{"compound": "Fe₄Ta₂O₉", "space_group": "#9", "method": "r2SCAN+U shifted to the HSE06 gap", "long-wavelength refractive index": 2.14, "electronic part of the relative permittivity (ε_el)": 4.59, "n(589 nm)": 2.21, "birefringence in the long-wavelength limit": 0.075, "refractive-index anisotropy at 589 nm": 0.086, "Abbe number V_d": 20}
{"compound": "Na₂UPu₂S₆", "space_group": "#12", "method": "r2SCAN+rVV10", "U atomic magnetic moment μ(U) [μ_B]": 1.94, "Pu atomic magnetic moment μ(Pu) [μ_B]": 4.71}
{"compound": "Cr3RhS6", "space_group": "R-3", "method": "HSE06", "calculated E_g [eV]": 1.18}
{"compound": "MgRh₆Al₅", "space_group": "#71", "method": "r²SCAN", "formation energy [eV atom⁻¹]": -1.11}